DFT results

MoVS4 (space group P-6m2), P substituting for S (next to 3 Mo), 1 in 16 / PBE+D3(BJ) / lattice parameter a 3.154 Å / c-axis length 11.61 Å / average distance from the dopant site to its 3 nearest neighbors 2.417 Å / volume change per atom -1.162 %
Mn1 S1 (space group R-3m), neutral point defect O(i), 28 atoms per supercell / GGA-PBEsol (remark: doubtful: the moment doesn't fit the electron count, so bands are partly filled on this k-mesh) / net magnetic moment of the simulation cell (spin only) 1.566 Bohr magnetons / maximum atom-resolved spin moment 3.973 Bohr magnetons
ordered Ga0.4Al0.6P0.4As0.6(100) surface (space group Imm2), 8.0 Å thin film / HSE06@PBE / calculated band gap Eg 1.9 eV
ordered CdS0.8Se0.2(100) surface (space group Imm2), 4.2 Å thin film / PBEsol+D3 (remark: doubtful: it includes the strain energy of another functional's geometry) / E_surf 0.6 J/m^2